DFT results

Crystal; Space group; System; Theory; Result
Cu₂Na₄PSb; No. 38; -; r²SCAN; r2SCAN-calculated ε_inf 9.29
Mg4B6O13; I-43m; -; HSE06; calculated VBM–CBM gap 6.75 eV
Mg-Tl compound Mg₅Tl₃; No. 193; -; r²SCAN; ΔH_f -0.03 eV atom⁻¹
chalcopyrite zinc silicon arsenide; -; (110) surface plane, sites: 1; the study of adsorption in the RPA (on RPBE's orbitals and r2SCAN's structures); E_ads(H) from the RPA 0.02 eV
CdZnSn2O6; Ibca; -; r²SCAN; "volumetric mass density 6.84 g/cm^3; formation energy ΔE_cp relative to the most competing phases 68 meV per atom; cohesive energy 4.25 eV atom⁻¹"
K5Mo4AsO16; P-1; -; DD-r2SCANH with spin-orbit coupling; minimum direct energy gap less the fundamental gap with the dielectric-dependent hybrid DD-r²SCANH 0.02 eV
Mn-Fe-Ni-Rh compound MnFeNi₄Rh₂; No. 139; point defect V_Ni⁰; r²SCAN; ΔM_tot per vacancy 0.08 Bohr magnetons
AsCdSeY; No. 156; point defect V_Se⁰; r2SCAN+rVV10; ΔM_tot per vacancy 0.00 Bohr magnetons